DFT results

Crystal & Symmetry & Case & Method & Remark & Result \\
\hline
ZrNiGe half-Heusler & - & - & PBE & - & mean electron effective mass 0.68 electron masses \\
orthorhombic MoGeSi & Cmmm, orthorhombic & - & PET-OMat-S (machine-learned potential) & - & shear modulus (Hill average) 141.4 GPa; Young's modulus (Hill average) 334.9 GPa; highest zone-centre vibration of the computed cell 363.4 cm⁻¹; Poisson's ratio (Hill average) 0.184; longitudinal speed of sound in a polycrystal 6.962 km/s; transverse speed of sound in a polycrystal 4.332 km/s \\
ordered GaTe$_{0.5}$Se$_{0.5}$ & - & 2D sheet, bilayer, parallel stacking, Te over Ga & r2SCAN+D3(BJ) & doubtful & ionization potential 5.73 eV \\
tungsten dioxide & - & 2D sheet, double layer, interlayer rotation 180°, O at the W top site & LDA & - & electron affinity 5.34 eV \\
SiTe2 & - & sheet, two layers, turned 180°, Te over Si & LDA & - & density of states within about 0.2 eV of the Fermi level 0.449 states/eV per atom \\
trigonal ordered Sn$_{0.5}$Ge$_{0.5}$S$_{0.75}$SeTe$_{0.25}$ & P3m1, trigonal & (4,4) superlattice & LDA & - & density of states within about 0.4 eV of the Fermi level 0.297 states/eV per atom \\
orthorhombic CsSnIClBr & Pmmm, orthorhombic & (1,1) superlattice & PET-OMat-S (machine-learned potential) & - & volume 42.1 Å³ per atom \\
monoclinic Zr$_2$CN & C2/m, monoclinic & - & PET-MAD-S 1.6 (machine-learned potential) & - & volume 12.6 Å³ per atom \\
tetragonal ordered CsSn$_{0.5}$Ge$_{0.5}$Br$_3$ & P4/mmm, tetragonal & (1,1) superlattice & LDA & doubtful: it includes the strain energy of another functional's geometry & formation energy -1.42 eV per atom \\
CoCu & P4/mmm & 1 + 1 superlattice & PET-OMat-S (machine-learned potential) & - & volume 11.4 Å³ per atom \\
rhombohedral BaSrCuO$_2$Br & R3m, rhombohedral & (1,1) superlattice & MACE-MPA-0+D3(BJ) (machine-learned potential) & - & volume 24.2 Å³ per atom \\
lead bromide & - & 2D sheet, bilayer, parallel stacking, Br over Pb & HSE06@PBE & - & ionization potential 7.52 eV \\
tetragonal Li$_2$BiSbS$_4$ & P4/mmm, tetragonal & (1,1) superlattice & r2SCAN & - & volume 20.7 Å³ per atom \\
orthorhombic MnFeCo$_6$ & Pmm2, orthorhombic & (2,2) superlattice & PBE & doubtful & net magnetic moment 1.06 μB per atom \\
monoclinic ZrSnO$_4$ & P2$_1$/c, monoclinic & - & r2SCAN & - & calculated band gap 3.30 eV \\
monoclinic ordered Sn$_{0.5}$Ge$_{0.5}$S$_{0.25}$Se$_{0.75}$ & Pm, monoclinic & (2,2) superlattice & LDA & - & mean electron effective mass 0.30 electron masses \\